ordered Sn0.375Si0.625 in P-4m2, neutral v_{Si} defect (next to 2 Si and 2 Sn), 32-atom cell, Sn-rich by GGA-PBEsol -> defect formation energy 2.2 eV